formula & case & method & remark & NQCC C_Q for Ga-71 [MHz] & η$_{Q}$ \\
\hline
amorphous Ga$_{2}$O$_{3}$ & Ga atom (bonded to 4 O; 3.20 Å from the defect) at an O vacancy holding one H (charge +1; as H on metal; the missing O was bonded to 3 Ga; nearest metals Ga at 1.9 Å, Ga at 2.2 Å, Ga at 2.2 Å, Ga at 3.2 Å and Ga at 3.4 Å) & r2SCAN meta-GGA & such values missed their lab check; a learned potential made the glass & -16.8 & 0.41 \\
non-crystalline Ga-Zn oxide of metal composition Ga:Zn = 5:1 & Ga atom (bonded to 4 O; 3.70 Å from the defect) at an O vacancy holding one H (charge +1; as H on metal; the missing O was bonded to 3 Ga; nearest metals Ga at 1.8 Å, Ga at 2.3 Å, Ga at 3.1 Å, Zn at 3.1 Å and Ga at 3.5 Å) & r2SCAN meta-GGA & such values missed their lab check; a learned potential made the glass & -18.4 & 0.35 \\